Calculated properties

CaLaMg$_2$Ni (#123) by r2SCAN meta-GGA => electrons per atom (filled shells, La 5d) 3.1, band centre from the Fermi level (filled shells, La 5d) -1.72 eV, electrons per atom (filled shells, La 4f) 0.2, band centre from the Fermi level (filled shells, La 4f) -1.54 eV, electrons per atom (filled shells, Ni 3d) 9.0, band centre from the Fermi level (filled shells, Ni 3d) -2.26 eV